First-principles data

- wurtzite AlN co-doped with Be (12.5% of cation sites) and Zr (12.5% of cation sites), stress-free, Al$_{36}$Be$_6$Zr$_6$N$_{48}$ SQS supercell, one configuration: HSE06 hybrid DFT (remark: linear only in small strains) longitudinal wave velocity along the c axis at constant electric displacement 8.78 km s⁻¹
- wz-AlN with a cation-site Sc concentration of 25%, (0001) layer biaxially strained by +2%, one Al$_{36}$Sc$_{12}$N$_{48}$ quasirandom cell, no configurational averaging: DFT-LDA (remark: not checked against measurements) longitudinal wave velocity along the c axis at constant electric displacement 8.74 km s⁻¹
- wurtzite AlN co-doped with Mg (25% of cation sites) and Si (25% of cation sites), stress-free, Al$_{24}$Mg$_{12}$Si$_{12}$N$_{48}$ SQS supercell, one configuration: r2SCAN+rVV10 longitudinal wave velocity along the c axis at constant electric displacement 10.63 km s⁻¹
- wurtzite GaN co-doped with Mg (8.33% of cation sites) and Nb (4.17% of cation sites), stress-free, Ga$_{42}$Mg$_4$Nb$_2$N$_{48}$ SQS supercell, one configuration: r2SCAN meta-GGA (remark: not checked against measurements) longitudinal wave velocity along the c axis at constant electric displacement 7.86 km s⁻¹
- wurtzite AlN with In on 33.3% of the cation sites, (0001) film at -1% biaxial strain, one quasi-random Al32In16N48 cell: r2SCAN+rVV10 (remark: not checked against measurements) longitudinal wave velocity along the c axis at constant electric displacement 8.63 km s⁻¹
- wurtzite AlN with Y on 16.7% of the cation sites, (0001) film at -3% biaxial strain, one quasi-random Al40Y8N48 cell: r2SCAN meta-GGA (remark: not checked against measurements) longitudinal wave velocity along the c axis at constant electric displacement 9.72 km s⁻¹
- wz-AlN with a cation-site Y concentration of 8.33%, (0001) layer biaxially strained by +2%, one Al$_{44}$Y$_4$N$_{48}$ quasirandom cell, no configurational averaging: DFT (PBEsol) (remark: not checked against measurements) longitudinal wave velocity along the c axis at constant electric displacement 9.44 km s⁻¹
- wz-Al$_{0.75}$Sc$_{0.25}$N with Hf and compensating vacancies on 6.25% and 2.08% of the cation lattice sites, respectively, (0001) layer biaxially strained by +2%, one Al$_{32}$Sc$_{12}$Hf$_3$N$_{48}$ quasirandom cell, no configurational averaging: r2SCAN+rVV10 (remark: not checked against measurements) longitudinal wave velocity along the c axis at constant electric displacement 8.00 km s⁻¹
- wz-Al$_{0.67}$Sc$_{0.33}$N with a cation-site Ga concentration of 8.33%, (0001) layer biaxially strained by -3%, one Al$_{28}$Sc$_{16}$Ga$_4$N$_{48}$ quasirandom cell, no configurational averaging: r2SCAN meta-GGA (remark: not checked against measurements) longitudinal wave velocity along the c axis at constant electric displacement 9.23 km s⁻¹
- wz-Al$_{0.67}$Sc$_{0.33}$N with a cation-site La concentration of 16.7%, (0001) layer biaxially strained by +2%, one Al$_{24}$Sc$_{16}$La$_8$N$_{48}$ quasirandom cell, no configurational averaging: r2SCAN+rVV10 (remark: not checked against measurements) longitudinal wave velocity along the c axis at constant electric displacement 7.26 km s⁻¹
- wz-ZnO with a cation-site Mg concentration of 66.7%, (0001) layer biaxially strained by -2%, one Mg$_{32}$Zn$_{16}$O$_{48}$ quasirandom cell, no configurational averaging: DFT-LDA (remark: not checked against measurements) longitudinal wave velocity along the c axis at constant electric displacement 7.87 km s⁻¹
- wurtzite GaN co-doped with Li (12.5% of cation sites) and P (12.5% of cation sites), stress-free, Ga$_{36}$Li$_6$P$_6$N$_{48}$ SQS supercell, one configuration: DFT-LDA (remark: not checked against measurements) longitudinal wave velocity along the c axis at constant electric displacement 7.52 km s⁻¹